Computed values

formula	symmetry	case	method	remark	result
Ta2O5 glass	-	one N2 molecule, at the TS, bottleneck of one cell, ring = 5 Ta + 5 O, d(bottleneck center–nearest atom) = 1.58 Å in the unperturbed host, guest–host d_min = 2.21 Å for N···O	r2SCAN+rVV10	a learned potential made the glass; bonds of the glass change	net charge of the molecule from Bader analysis -0.11 e; molecular bond length d 1.114 angstrom; largest shift in position of a host atom 1.04 angstrom; distortion energy of the glass matrix 1.71 eV; residual strain energy E_strain after removing the gas 0.27 eV
gaseous MoOCl(OMe)⁺	-	cation of: chloro(methoxo)oxomolybdenum	ωB97M-V//ωB97X-D3(BJ)	-	ground state multiplicity M 2
AlN(10-10) surface with each top-layer Al capped by one NH2 and each top-layer N by one H	-	band of the antisymmetric N-H stretch of weakly hydrogen-bonded NH2 bonded to Al and Mo (one mode per cell) at the reacting site after the step N-H* + MoO2Cl2 → N-MoO2Cl* + HCl, 0.9 nm² supercell	rev-vdW-DF2	not checked against measurements; the product may have lower forms	surface-normal component of the infrared intensity per cell 1.0 km/mol
ZrHfO4	Pc, monoclinic	point defect V_Zr, overall spin moment 0 μB when the defect charge is 0, 1 μB when it is -1	hybrid DFT (HSE06)	the same atoms are lower as another defect; a lower electronic state was found; one vibration describes it poorly; from an extrapolated curve; such barriers missed their lab check, and real ones can be far lower	classical e⁻ capture barrier (CCD curve crossing, q_initial = 0) 0.02 eV; activation barrier for capture of an electron at charge 0, Marcus model 0.03 eV